Calculated properties

DFT-HSE06 gives SnTiGe2Te2 [P4mm] (+2.4% uniaxial strain along [001]) a V/N of 22.5 Å³ per atom.
HSEsol gives Cd$_{4}$HgSTe$_{4}$ [R3m] a V/N of 32.0 Å³ per atom.
DFT-r2SCAN gives SnIn$_{2}$Se$_{4}$ [C2/m] a V/N of 27.5 Å³ per atom.
DFT-PBEsol predicts that Ag2Al [Cm] has a V/N of 16.2 Å³ per atom.
DFT-r2SCAN gives VNb$_{2}$CN$_{2}$ [Cm] a V/N of 10.3 Å³ per atom.
PET-OMat-S (machine-learned potential) gives Rh$_{2}$NiTi$_{3}$ [P4/mmm] a V/N of 14.5 Å³ per atom.
DFT-PBEsol gives RhLaTe [F-43m] a V/N of 24.6 Å³ per atom.
DFT-PBEsol gives HfZr2MoN4 [P-6m2] a V/N of 11.1 Å³ per atom.